{"compound": "rutile titania", "system": "Co_Ti defect, spin state with total moment 4 μB for defect charge -1 and 3 μB for defect charge -2", "method": "r²SCAN", "remark": "the spin is unsure; a lower electronic state was found; depends on the cell's size", "mass-weighted structural difference ΔQ = (Σ m_i ΔR_i²)^½ between charge states -1 and -2 [amu^½ Å]": 1.01, "peak atomic displacement for the -1/-2 charge-state pair [Å]": 0.06}
{"compound": "gas-phase silylation Rh(Me-amd)(CO)2 + Si2H6 → Rh(SiH3)(CO)2 + SiH3N(C(CH3)(NCH3))(CH3)", "system": "Me-amd: N,N'-dimethylacetamidinate", "method": "PBE0-D3(BJ)//ωB97X-D3(BJ)", "remark": "not checked against measurements", "TS enthalpy at 298 K relative to separated reactants (singlet pathway, step 2 of 2) [kJ/mol]": -14.3}
{"compound": "protolytic equilibrium [Sr(SO₄)(H₂O)₇] ⇌ H⁺ + [Sr(SO₄)(OH)(H₂O)₅]⁻ + H₂O in aqueous medium", "system": "ligand, in any protonation state: sulfate", "method": "r2SCAN-D4/SMD//B3LYP-D4 with no outer waters and a literature proton hydration energy", "remark": "the same calculation in ωB97M-V/SMD missed its lab check; the method's mean absolute error on like measurements is 4.0 log units", "−log K_a at 25 °C": 17.9}
{"compound": "silicon (Si)", "system": "Te_Si–Te_Si complex, spin state with total moment 0 μB for defect charge +2 and 1 μB for defect charge +1", "method": "DD-r2SCAN", "remark": "it has rearranged away from the named sites", "(+2/+1) double donor level above the valence band [eV]": 0.75, "(+2/+1) double donor level below the conduction band [eV]": 0.40}
{"compound": "alpha-quartz germania", "system": "Co_Ge defect", "method": "r2SCAN with HSE06 band edges", "remark": "less sure for a partly filled d or f shell; a charge may not be stable; the host's gap may be too narrow; this method missed its lab check", "(−1/−2) double acceptor level above the valence band [eV]": 5.35, "(−1/−2) double acceptor level below the conduction band [eV]": 0.14}
{"compound": "reaction AlH3(N(CH3)3)* → AlH3* + N(CH3)3* on Al-terminated RuAl(100) precovered with 5.6 Cl per nm²", "system": "A = 1.07 nm²", "method": "harmonic transition-state theory on rev-vdW-DF2", "remark": "this method missed its lab check on clean surfaces' barriers; the search may have missed a lower arrangement of the layer; no saddle, and the path may rise further; may be too fast, as any rise to the separated fragments isn't counted", "log10(k_1/s⁻¹), forward step, T = 200 °C": 0.7, "log10(k_1/s⁻¹), forward step, T = 300 °C": 3.1, "log10(k_1/s⁻¹), forward step, T = 400 °C": 4.8, "base-10 logarithm of the reaction probability per incident gas molecule at 300 °C, if not blocked by the layer": 0.0}
{"compound": "zircon-type hafnium orthosilicate", "system": "Ti_Hf–V_O complex, charge -1, spin 1/2, about Cs symmetry, nucleus: Si with 3 O at 1.68 to 1.69 Å, 3.37 Å from the atom with the most spin", "method": "DD-PBE0 on HSE06 geometries", "remark": "the isotropic part lacks core polarization", "²⁹Si isotropic hyperfine coupling constant [MHz]": 36.6, "anisotropic part b of the silicon-29 hyperfine interaction (where A∥ = a + 2b) [MHz]": 1.11}
{"compound": "gas-phase dissociative electron attachment e⁻ + SbMe2(NEt2) → SbMe2⁻ + NEt2", "method": "PBE0-D3(BJ)//ωB97X-D3(BJ)", "remark": "not checked against measurements", "thermochemical threshold at 0 K [eV]": 1.29}
{"compound": "amorphous In-Zn oxide (In:Zn = 2:1)", "system": "Zn atom (bonded to 3 O at 1.89 to 1.94 Å), defect-free, quenched sample 3", "method": "HSE06 on r2SCAN geometries", "remark": "such values missed their lab check; a learned potential made the glass", "zinc-67 quadrupolar coupling C_Q [MHz]": 51.6}
{"compound": "the reaction HCOOH* → HCOO* + H* on Mo(321) precovered with 6.3 Br per nm²", "system": "1.11 nm² cell", "method": "harmonic transition-state theory on r2SCAN+rVV10//rev-vdW-DF2", "remark": "the same calculation in rev-vdW-DF2 missed its lab check on clean surfaces' barriers; any barrier to entering the layer is left out", "base-10 logarithm of the reaction probability per incident gas molecule at 300 °C, if not blocked by the layer": 0.0}
{"compound": "beta-Ga2O3", "space_group": "C2/m", "system": "Hf on Ga's site next to a vacancy of Ga, in its lowest form at each charge", "method": "r²SCAN", "remark": "not checked against measurements", "relaxation volume of the defect with charge -2, electron chemical potential at the VBM [Å^3]": 8.8, "relaxation volume for q = -2, E_F at the CBM [Å^3]": -5.6, "dΔE_f/dε for (001) in-plane biaxial strain (positive in tension), q = -2, ε_F = 0 at the VBM [meV/%]": -56, "linear coefficient of E_f(ε) for uniaxial stress in the [100] direction, ε > 0 in tension, charge state -2, ε_F at the VBM [meV/%]": -88}
{"compound": "cubic scandia", "system": "Ag_Sc defect, 8a site, 6-fold coordinated by O, average neighbour distance 2.12 Å, with elemental reservoirs", "method": "HSE06", "remark": "a hybrid suits this metal reservoir poorly; not checked against measurements", "midgap formation energy [eV]": 9.68, "stable charge state q at midgap E_F [e]": -2, "defect formation energy at the valence band maximum (q = +2) [eV]": 9.03, "defect formation energy at the valence band maximum (q = +1) [eV]": 9.76, "defect formation energy at the valence band maximum (q = 0) [eV]": 10.89, "defect formation energy at the valence band maximum (q = -1) [eV]": 12.77}
{"compound": "amorphous SiO2 with 4.1 OH per nm²", "system": "gain peak (mostly the antisymmetric N-C stretch of CH2 bonded to C and N) in the infrared difference spectrum (after less before, reacting groups only, field normal to the surface, 20 cm-1 line width) of the step O-H* + SiMe3(NC4H8) → O-SiMe2(NC4H8)* + CH4, 1.5 nm² cell", "method": "r2SCAN+rVV10", "remark": "such values missed their lab check in r2SCAN+rVV10; one small patch, and a learned potential made the glass; the product may have lower forms", "harmonic wavenumber [1/cm]": 1059}
{"compound": "amorphous HfO2 with 6.7 F per nm²", "system": "surface O atom (bonded to 2 Hf, and to Si of the adsorbate; 2.8 Å below the adsorbate-free surface's top heavy atom) beside intact adsorbed SiF4, coverage 0.84 per nm²", "method": "HSE06 ΔSCF on r2SCAN+rVV10 geometries", "remark": "its lab check passed, but had no case like this; one small patch, and a learned potential made the glass; the surface is metastable, as it has a lower form; a bond of the surface opens", "E_B(O 1s) (adsorbate-free surface E_vac = 0, calibrated to one experimental line) [eV]": 536.60, "ΔE_B(O 1s) relative to the substrate line [eV]": 0.97}
{"compound": "clean Pd(111)", "system": "W atom (in C5O5W; bonded to 5 C, and to 2 Pd of the surface) of reacted W(CO)6 (split into C5O5W (on Pd) and CO (on Pd)), adsorbate coverage of 0.95 per nm²", "method": "PBEsol ΔSCF on r2SCAN+rVV10 geometries", "remark": "its lab check passed, but had no case like this; its calibration, in a metal, may not carry over; other products may be lower; less sure for a transition metal in a compound", "W 4f7/2 core-level binding energy (CLBE, Fermi-level reference, aligned to one measured peak) [eV]": 31.02}
{"compound": "the aqueous conversion of [Zr(C3H7NO2)(OH)4(H2O)] (distorted octahedral, singlet, ligand bound by 1 carboxyl O, protonated at amine N) to [Zr(C3H6NO2)(OH)3(H2O)2] (capped octahedral, singlet, ligand bound by 1 amine N and 1 carboxyl O)", "system": "balanced by liquid water; ligand, in any protonation state: β-alaninate", "method": "LC-ωPBE-D3(BJ)/SMD//B3LYP-D4 with no outer waters", "remark": "not checked against measurements", "Gibbs energy change under standard-state conditions at 25 °C [kJ/mol]": 16.4}
{"compound": "Si₃H₈* + I* → SiH₃SiH₂SiH₂* + HI* over the Mo/Si-terminated (110) face of tetragonal MoSi₂", "method": "harmonic transition-state theory on RPBE//rev-vdW-DF2", "remark": "an adsorbate has partly split", "log10 of the forward rate coefficient in s⁻¹ per surface site at 200 °C, for unit coverages of the reactants": 1.1, "log10 of the forward rate coefficient in s⁻¹ per surface site at 300 °C, for unit coverages of the reactants": 3.2, "log10 of the forward rate coefficient in s⁻¹ per surface site at 400 °C, for unit coverages of the reactants": 4.7}
{"compound": "ditantalum nitride (Ta₂N)", "space_group": "#164", "system": "isolated [21̄1̄0] wire in vacuum, 0.58 nm in diameter,, modeled as a periodic Ta₄N₂ cell of 6 atoms", "method": "r²SCAN", "remark": "magnetic here, unlike the bulk, perhaps spuriously", "average change in bond distances from the unrelaxed bulk cut to the optimized geometry [%]": -0.7, "largest center-to-center distance between atoms across the nanowire [Å]": 4.6}
{"compound": "ZnO(0001) (wurtzite, hydroxylated, 5.6 bridging OH/nm²)", "system": "surface Zn atom (bonded to 3 O, and to O of the adsorbate; 1.4 Å below the adsorbate-free surface's top heavy atom) beside the adsorbed product of the step O-InEt2* + H2O → O-InEt(OH)* + C2H6 (earlier: InEt3 binds at O-H and loses Et as C2H6), adsorbate coverage of 0.92 per nm²", "method": "HSE06 ΔSCF on r2SCAN+rVV10 geometries", "remark": "its lab check passed, but had no case like this; the slab has an unscreened polarization field; the slab's own field lowers the top's lines by roughly 0.2 eV against the substrate's; its calibration, in a metal, may not carry over; the product may have lower forms", "E_B(Zn 2p3/2) (adsorbate-free surface E_vac = 0, calibrated to one experimental line) [eV]": 1024.03}
{"compound": "amorphous 2:3:1 indium-gallium-zinc oxide", "system": "O atom (bonded to 1 In, 1 Ga and 2 Zn; 3.05 Å from the defect) at interstitial H (charge -1; as H on metal; nearest metals Ga at 1.6 Å, In at 1.9 Å, Ga at 2.9 Å, In at 3.3 Å and Ga at 3.4 Å)", "method": "r²SCAN", "remark": "such values missed their lab check; a learned potential made the glass; usually not the lowest form at this charge; includes a lasting rearrangement of the glass", "¹⁷O QCC (C_Q) [MHz]": -2.51, "quadrupolar asymmetry": 0.74}
{"compound": "interstitial H near the interface of amorphous SiO2 on β-Ga2O3(-201)", "system": "5.2 Å into the β-Ga2O3 from interface 2, bonded to 1 O at charge +1, bonded to 2 Ga at charge -1", "method": "HSE06", "remark": "one site in one model; the H stays a proton, with its electrons on the stack's own atoms", "net magnetic moment (spin only) in charge state 0 [μ_B]": 1, "nearest-neighbor distance of the H atom, to O, charge state 0 [Å]": 1.004, "intrinsic atomic orbital charge, H atom, q = 0 [e]": 0.31, "Hirshfeld spin moment of the Ga atom carrying the most spin, charge state 0 [μ_B]": 0.26}
{"compound": "ordinary-density a-SiO₂ from a bond-switching model, with one extra Rh atom", "system": "energetically preferred site of each cell, arithmetic mean over cells", "method": "r2SCAN+rVV10 on r2SCAN geometries", "remark": "not checked against measurements; the glass is a bond-switching model", "(+2/+1) double donor level above the valence band [eV]": 0.80, "(+1/0) donor level above the valence band [eV]": 3.37, "(0/−1) acceptor level above the valence band [eV]": 4.66}
{"compound": "amorphous ternary oxide containing indium and gallium in a mole ratio of 2 to 1", "system": "O atom (bonded to 1 In and 2 Ga; to 2 In and 2 Ga without the defect; 2.84 Å from the defect) at interstitial H (charge -1; as a hydroxyl; nearest metals Ga at 2.4 Å, In at 2.6 Å, Ga at 2.8 Å, In at 3.0 Å and In at 3.1 Å)", "method": "LAK on r2SCAN geometries", "remark": "such values missed their lab check; a learned potential made the glass; metals trap two of the electrons, and in HSE06 such forms are almost never as stable as charge +1", "¹⁷O QCC (C_Q) [MHz]": 4.24}
{"compound": "a free-standing (001) film of 6 cation layers cut from monoclinic (P21/c) HfO2", "system": "2×1 cell, bare, doped with 2 Nd for Hf and 1 O vacancy per 53 Å² cell, dopants in the second cation layer", "method": "PBEsol on r2SCAN+rVV10 geometries", "remark": "not checked against measurements", "Nd doping energy relative to hexagonal Nd₂O₃ as reactant and monoclinic HfO₂ as product [eV per Nd]": 0.572, "E_vac offset change vs. undoped film (dopant-side face − far face) [eV]": -0.95}
{"compound": "the reaction Ru(C2H5)Cp(CO)2* → RuCp(CO)2* + C2H5* on Ru(10-15) precovered with 8.9 CO per nm²", "system": "1.69 nm² cell", "method": "rev-vdW-DF2", "remark": "the barrier may be far too high, as the path may not begin at the reactant's lowest pose", "breaking Ru-C bond distance at the TS [Å]": 3.19, "transition-state imaginary-mode wavenumber with immobile slab atoms, sign dropped [1/cm]": 166, "net adsorbate charge at the transition state from Bader analysis [e]": -0.11, "zero-point vibrational energy correction to the forward reaction barrier [eV]": -0.09}
{"compound": "reaction Co(iPr-amd)2(g) + Si2H6(g) → CoSi2(s) + 4 CH3CCH(g) + 2 CH3CN(g) + 9 H2(g) + N2(g)", "system": "iPr-amd: N,N'-diisopropylacetamidinate", "method": "ωB97M(2) with measured sublimation enthalpies and rev-vdW-DF2's formation energy of the solid", "remark": "the same calculation in ωB97M-V missed its lab check", "Δ_rH(298 K) [eV]": 9.02}
{"compound": "reaction in water in which HF and H₃O⁺ jointly split the Zr–N bond of a ZrF₃-NHZr(OH)₃ cluster mimicking an oxidized zirconium nitride surface", "system": "3 more waters included explicitly, 1 mol dm⁻³ etchant with its components already associated, metal first takes up the new ligand", "method": "LC-ωPBE-D3(BJ)/SMD//B3LYP-D4", "remark": "this method missed its lab check; includes the metal's uptake of water; the metal may hold too few waters; forms with a further bridge, which can be much lower, were left out", "Gibbs free energy change ΔG on going from the separated reactants to the second TS (Zr–N scission) at 25 °C [kJ/mol]": -187.4, "Gibbs free energy of the product complex relative to the separated reactants at 25 °C [kJ/mol]": -309.9}
{"compound": "amorphous In-Ga-Zn oxide (In:Ga:Zn = 10:1:1)", "system": "O atom (neighbours In at 2.03 Å (which has 5 O), In at 2.03 Å (6 O), In at 2.12 Å (5 O); 3.04 Å from the defect) at interstitial H (charge -1; as H on metal; nearest metals In at 1.7 Å, Zn at 2.2 Å, Ga at 3.0 Å, In at 3.1 Å and In at 3.5 Å)", "method": "LAK ΔSCF on r2SCAN geometries", "remark": "not checked against measurements; a learned potential made the glass; usually not the lowest form at this charge; includes a lasting rearrangement of the glass; without the cell's charged background, about 0.2 eV higher per unit of positive charge", "O 1s BE shift vs. mean O BE of the defect-free film [eV]": -0.45}
{"compound": "diamond(111), with one H on each top C atom, after adsorbing 1.1 O per nm²", "system": "0.88 nm² cell", "method": "r2SCAN+rVV10", "initial-state mean Bader charge of the surface carbon atoms that go on to bond 1 added O [e]": 0.02, "avg. Bader partial charge, surface C carrying 1 added O, after modification [e]": 0.48, "initial mean bond distance to back-bonded C neighbours, intact bonds, for surface C that takes up 1 added O [Å]": 1.532, "mean C–C back-bond length after modification, intact back bonds of surface C bonded to 1 added O [Å]": 1.539}
{"compound": "gaseous NbOBr3", "system": "name: tribromooxoniobium", "method": "binary-encounter-Bethe (BEB) theory on G0W0 levels//ωB97X-D3(BJ)", "remark": "not checked against measurements", "12 eV total electron ionisation (EI) cross-section [Å²]": 0.349, "15 eV total electron ionisation (EI) cross-section [Å²]": 3.11, "20 eV total electron ionisation (EI) cross-section [Å²]": 7.68, "30 eV total electron ionisation (EI) cross-section [Å²]": 13.2, "50 eV total electron ionisation (EI) cross-section [Å²]": 17.2, "70 eV total electron ionisation (EI) cross-section [Å²]": 17.8}
{"compound": "wurtzite AlN", "space_group": "P63mc", "system": "Ti on Al's site next to Zr on Al's site, charge 0, spin 1, about Cs symmetry, nucleus: Al with 4 N at 1.83 to 1.90 Å, 3.23 Å from the atom with the most spin, mean of 2 alike", "method": "r2SCAN on HSE06 geometries", "remark": "the ground state is unsure; the isotropic part lacks core polarization", "²⁷Al Fermi contact coupling A_iso [MHz]": 16.1, "²⁷Al dipolar hyperfine coupling b (A_∥ = a_iso + 2b) [MHz]": 1.17}
{"compound": "the reaction Cu(hfac)(cod)(g) + 2 Al(C2H5)3(g) → CuAl2(s) + cod(g) + 3/5 CHCCHCCF2(g) + 6 C2H4(g) + 2 CO(g) + 1/2 H2(g) + 24/5 HF(g)", "system": "cod: 1,5-cyclooctadiene, hfac: hexafluoroacetylacetonate", "method": "ωB97M-V with measured sublimation enthalpies and rev-vdW-DF2's formation energy of the solid", "remark": "this method missed its lab check", "Δ_rH(298 K) [eV]": 6.27}